Q: What does r²SCAN+rVV10 give for orthorhombic CsAcMnSe3 (space group Cmcm, no. 63)?
A: The magnetization M is 0.00 μB/atom.

Q: What does r2SCAN give for tetragonal Y5Mg4Pd (space group P4/mmm, no. 123)?
A: The magnetization M is 0.07 μB/atom.

Task: estimate the r2SCAN result for Li3InU3Se8 (space group R-3m).
Answer: magnetization M 0.53 μB/atom

Q: What does r²SCAN+U give for triclinic Li3Ni4FeO8 (space group P-1, no. 2)?
A: The magnetization M is 0.31 μB/atom.

Task: estimate the r2SCAN result for cubic Co2NiSi (space group Fm-3m, no. 225).
Answer: magnetization M 0.82 μB/atom

Task: estimate the r2SCAN result for tetragonal Ti2Nb5 (space group I4/mmm, no. 139).
Answer: magnetization M 0.00 μB/atom

Task: estimate the r2SCAN result for tetragonal MnPd7Bi2As2 (space group I4/mmm, no. 139).
Answer: magnetization M 0.36 μB/atom

Q: What does r²SCAN+U give for trigonal Ba3U2VO9 (space group P-3m1, no. 164)?
A: The magnetization M is 0.00 μB/atom.

Task: estimate the r2SCAN result for orthorhombic Cr2FeB2 (space group Cmmm, no. 65).
Answer: magnetization M 0.00 μB/atom

Q: What does r2SCAN give for cubic CoIrZnAl (space group F-43m, no. 216)?
A: The magnetization M is 0.00 μB/atom.

Task: estimate the r²SCAN+U result for triclinic SrAg2CoF8 (space group P1, no. 1).
Answer: magnetization M 0.00 μB/atom

Task: estimate the r²SCAN+rVV10 result for orthorhombic Ba3SrPd (space group Pmn2_1, no. 31).
Answer: magnetization M 0.06 μB/atom